DFT results

cubic CoSi (space group P2₁3), one P atom captured by the Co monovacancy, 6 Co and 4 Si around P, with one Si hop giving V_Si + Si_Co
functional: r²SCAN
shortest P-Co distance: 2.21 Å
shortest P-Si distance: 2.43 Å
distance of P from the nearest ideal Si site (a vacated one): 0.12 Å